Simulation summary

Q: What does rev-vdW-DF2 give for the band of the symmetric Si-O stretch of OH bonded to Si (mixed with the Si-O stretch of OH bonded to Si; motion of the slab's own bonds; one mode per cell) on amorphous SiO2 slab bearing 4.1 OH per square nanometer of surface (lateral cell size 1.5 nm²) (remark: not checked against measurements; one small patch, and a learned potential made the glass)?
A: The surface-normal component of the infrared intensity per cell is 21 km/mol.

Task: estimate the rev-vdW-DF2 result for the band of the Ge-H stretch of GeH bonded to Ge and two Si (2 modes per cell) at the reacting site after the step H* + H* → H2(g) (with one atom from each of two neighbouring top atoms that aren't dimerised (GeH-H and GeH-H); each site atom also has an outer H) on H-terminated Si(001)-(2×1) (lateral cell size 2.4 nm²) (remark: not checked against measurements; the product may have lower forms).
Answer: surface-normal component of the infrared intensity per cell 50 km/mol